Simulation summary

Within harmonic transition-state theory on optB88-vdW//rev-vdW-DF2, the reaction Ti(CH3)2Cp2* → Ti(CH3)Cp2* + CH3* on Si-terminated C54-TiSi2(111) precovered with 13.2 H per nm² (1.82 nm² cell) (remark: the same calculation in rev-vdW-DF2 missed its lab check on clean surfaces' barriers; the surface itself rearranges; the layer rearranges into a lower form than its reference; the layer has a lower arrangement that the search missed; counts from the reactant's rearranged layer; the top may be too high, as its layer is in a higher form than the reactant's; the search may have missed a lower arrangement of the layer; may include a further rebuilding of the surface; only an estimate, as no saddle converged; may be too fast, as any rise to the separated fragments isn't counted) is found to have a log10 of the forward rate constant in s⁻¹ at 200 °C of 1.5, a log10 of the forward rate constant in s⁻¹ at 300 °C of 3.3 and a log10 of the forward rate constant in s⁻¹ at 400 °C of 4.6.

Within r²SCAN, interstitial Ti in monoclinic HfO2 [P21/c] (charge 0) (remark: the ground state's spin is unsure) is found to have a q_Bader(O) averaged over 4 atoms 2.1 Å from the defect center of -1.34 e, a Bader charge of one O atom 2.5 Å from the defect center of -1.39 e, a q_Bader(Hf) averaged over 2 atoms 2.5 Å from the defect center of 2.40 e, a Bader charge of one O atom 2.6 Å from the defect center of -1.38 e, a Bader charge of one Hf atom 2.8 Å from the defect center of 2.46 e and a Bader charge of one Hf atom 2.9 Å from the defect center of 2.57 e.

An O atom (bonded to 3 Ga and 1 Zn; 3.21 Å from the defect) at an O vacancy (charge 0; the missing O was bonded to 2 Ga and 1 Zn; nearest metals Zn at 1.3 Å, Ga at 1.6 Å, Ga at 2.8 Å, Ga at 3.2 Å and Ga at 3.5 Å) in a-GaZnO (Ga:Zn = 2:1) was studied in LAK on r2SCAN geometries (remark: such values missed their lab check; a learned potential made the glass; includes a lasting rearrangement of the glass), where its nuclear quadrupole coupling constant C_Q of ¹⁷O equals 2.42 MHz.

Within r2SCAN+rVV10, a single Ni atom adsorbed at the B step edge (triangular microfacet) of Pd(111) (remark: this method missed its lab check on metal adatoms; the slab's magnetism may be an artefact) is found to have an adsorption energy at the step foot, relative to the free atom (negative = bound) of -4.490 eV.

The reaction Ga(C2H5)3(g) + NH2* → NH(Ga(C2H5)2)* + C2H6(g) (exchange with a surface group; the two bonds swap partners) at a surface Al atom on otherwise unpassivated AlN(10-10) surface (a neighbouring N bears H, 1.23 nm² cell) was studied in transition-state theory on RPBE//r2SCAN+rVV10 (remark: not checked against measurements; crowded by its periodic images), where its base-10 logarithm of the rate constant (s⁻¹) at 1100 °C, with the adsorbed state as the initial state equals 7.4, its base-10 logarithm of the rate constant (s⁻¹) at 1350 °C, with the adsorbed state as the initial state equals 8.3 and its base-10 logarithm of the rate constant (s⁻¹) at 1600 °C, with the adsorbed state as the initial state equals 9.0.

An O atom (bonded to 3 Ga at 1.82 to 1.97 Å) in a-InGaO (In:Ga = 1:5) (defect-free, quenched sample 4) was studied in r²SCAN (remark: such values missed their lab check; a learned potential made the glass), where its nuclear quadrupole coupling constant C_Q of ¹⁷O equals 4.67 MHz and its EFG asymmetry parameter η equals 0.22.

An O atom (bonded to 3 In and 1 Zn; 3.62 Å from the defect) at interstitial H (charge -1; as a hydroxyl; nearest metals Zn at 2.5 Å, Zn at 2.6 Å, In at 2.7 Å, In at 2.7 Å and In at 2.8 Å) in a-InZnO (In:Zn = 5:1) was studied in LAK on r2SCAN geometries (remark: such values missed their lab check; a learned potential made the glass; it may ionize in a larger cell; metals trap two of the electrons, and in HSE06 such forms are almost never as stable as charge +1; the sign means little, as η is near 1), where its nuclear quadrupole coupling constant C_Q of ¹⁷O equals 2.49 MHz.

Within ωB97X-D3(BJ), the gas-phase protolysis NbH2F3 + H2 → NbH3F2 + HF is found to have a Nb–H internuclear separation for the new bond in the first-listed product of 1.71 angstrom, a BO_Mayer(Nb–H) of the new bond in product 1 of 0.95, a Hirshfeld charge of Nb in the first product of 0.81 e, a length of the newly formed H–F bond in the second product of 0.93 angstrom and a second-product Mayer bond order for the newly created H–F bond of 0.97.

Ti at the Mg position (Ti_Mg) in ordered Mg0.75Cd0.25Te [No. 215] (an ordered alloy, with the pure elements as reservoirs) was studied in HSE (remark: a hybrid suits this metal reservoir poorly; not checked against measurements), where its formation energy with the Fermi level at midgap equals 0.78 eV, its most stable charge state with the Fermi level at midgap equals 0.00 e, its defect formation energy ΔHD,q (q = +2, EF = EV) equals -0.45 eV, its defect formation energy ΔHD,q (q = +1, EF = EV) equals -0.33 eV and its defect formation energy ΔHD,q (q = 0, EF = EV) equals 0.78 eV.

N2H4(ad) → 2 NH2(ad) on Mo(110) (N(CH3)2 precoverage: 4.5 nm⁻²) (1.12 nm² cell) was studied in optB88-vdW//rev-vdW-DF2 (remark: the same calculation in rev-vdW-DF2 missed its lab check on clean surfaces' barriers; the barrier may be too high, as the path starts above the reactants' lowest state; the layer rearranges into a higher form than its reference, and a lower one may exist; any barrier to entering the layer is left out), where its ETS relative to the gas-phase reactant equals 0.05 eV.

the prereaction complex for the ligand exchange Co(CH2CHCH2)(CO)3(g) + AlI3(g) → CoI(CO)3(g) + Al(CH2CHCH2)I2(g) (singlet) was studied in ωB97M-V//ωB97X-D3(BJ) (remark: not checked against measurements), where its ΔH_298 with respect to the isolated reactants equals -66.7 kJ mol⁻¹.

Within r2SCAN+rVV10//rev-vdW-DF2, CH2C(N)NC(a) → CH2CN(a) + CN(a), RuAl(110), Al/Ru termination (remark: the same calculation in rev-vdW-DF2 missed its lab check; the slab's lower magnetic state isn't used) is found to have an activation energy (Ea) relative to the adsorbed reactant state of 1.03 eV.